Simulation summary

DFT-PBEsol predicts that hafnium incorporated on the titanium sublattice (Hf(Ti)) (site 3 of 5) in Ti5V3Al2N6 [#156] (20% Hf) has a density of states within about 0.4 eV of the Fermi energy of 0.501 states/eV per atom.
DFT-PBEsol gives ordered AgAlSe1.5Te0.5 [#5] (remark: doubtful) an average high-frequency dielectric constant of 7.895 and a polarization-averaged long-wavelength refractive index of 2.810.
DFT (LDA) gives antimony incorporated on the silicon sublattice (Sb(Si)) (4-fold site) in IrNiSi4 [#166] (1 in 16) a density of states within about 0.4 eV of the Fermi energy of 0.268 states/eV per atom.
hybrid DFT (HSE06) gives SbAlTe3(010) surface [#11] (8.1 Å film) an electron affinity of 3.94 eV.
DFT (r2SCAN) predicts that the (100) surface of Hf5NbIn2 [I4/mmm] (8.7 Å film) has a density of states within about 0.2 eV of the Fermi energy of 1.060 states/eV per atom.
hybrid DFT (HSE06) gives CaPdAuAg [I-4m2] (remark: doubtful: it includes the strain energy of another functional's geometry) a ΔE_f of -0.51 eV atom⁻¹.
r²SCAN+D3(BJ) predicts that SrZn2AlSi(100) surface [#107] (8.5 Å film) has a surface energy γ of 1.17 J/m2.
OFR2 gives neutral antisite silicon on the gold sublattice (Si(Au)) (site 1 of 3) in La2Au4Al3Si [#115] (30-atom cell, from the pure elements) (remark: doubtful: it includes the strain energy of another functional's geometry) an energy of formation of 0.54 eV.
TASK gives Al3PAsSb [#1] a computed largest energy gap near the Fermi level of 1.539 eV and a computed ε(lowest unoccupied) − ε(highest occupied) of 1.539 eV.
PET-OMat-S (machine-learned potential) predicts that a neutral silicon-site vacancy (V(Si)) (next to 10 Mo) in Mo10Si5P [#5] (32-atom cell, from the pure elements) has an energy of formation of 3.12 eV.
DFT-PBEsol predicts that Hf substituting for Th in Th2Fe17H3 [R-3m] (1 in 4) has a substitutional energy of 0.11 eV.
DFT-PBEsol gives B2 PdAl [#221] a density of states within about 0.4 eV of the Fermi energy of 0.320 states/eV per atom.